First-principles data

r2SCAN+D3(BJ) gives monoclinic Te$_{5}$Se$_{3}$O$_{16}$ (space group Pm) an electron band mass of 0.98 m₀.
PBEsol gives rhombohedral K$_{6}$Au$_{2}$Se$_{3}$S (space group R3) an enthalpy of formation of -0.94 eV per atom.
PBEsol predicts that tetragonal Mg$_{2}$ZnN$_{2}$ (space group I4/mmm) (uniaxial [100] strain of +1%) has a softest optical mode frequency at q = 0 (negative if unstable) of 160.3 cm^-1, a mean κ$_{lat}$ (T = 300 K) of 15.76 W m⁻¹ K⁻¹, a κ$_{L}$ perpendicular to c at 300 K of 14.33 W m⁻¹ K⁻¹, a lattice thermal conductivity in the c direction at 300 K of 18.61 W m⁻¹ K⁻¹ and an isotopically pure lattice thermal conductivity κ$_{pure}$ at 300 K, averaged over x, y and z of 16.74 W m⁻¹ K⁻¹.
PBEsol predicts that BaGa3Al4 (space group P4/mmm) has an enthalpy of formation of -0.24 eV per atom.
r²SCAN predicts that tetragonal Ru$_{4}$PdSi$_{5}$ (space group P4/mmm) has an a of 2.918 Å, a lattice constant c of 14.89 Å, a mass density of 8.526 g/cc and a ⟨d$_{NN}$⟩ of 2.533 Å.
LDA gives tetragonal ordered Ga$_{0.2}$Al$_{0.8}$N (space group I-4) (remark: doubtful) an electron band mass of 0.37 m₀.
vdW-DF3-opt2 predicts that tetragonal SrLa$_{2}$ (space group I4/mmm) has a softest optical mode frequency at q = 0 (negative if unstable) of 63.94 cm^-1.
HSE06 gives orthorhombic Rh$_{3}$Ag (space group Cmmm) (in the Pd$_{3}$Ag lattice) an average DOS within approximately ±0.2 eV of the Fermi level of 0.968 states/eV per atom and an average v$_{F}$ of 4.602 10⁵ m/s.
r²SCAN gives HfV2N (space group P4/nmm) an enthalpy of formation of -0.97 eV per atom.
MVS gives Ba2PdLi (space group R3m) an average DOS within approximately ±0.2 eV of the Fermi level of 0.962 states/eV per atom and an average v$_{F}$ of 2.863 10⁵ m/s.
HSE06 predicts that K2SnSe3 (space group P-1) (-1.5% biaxial strain in the (001) plane, other dimensions held) has a calculated smallest direct gap of 2.643 eV.
HSE06 gives LuScV2O8 (space group I-4m2) a calculated bandgap energy of 4.40 eV.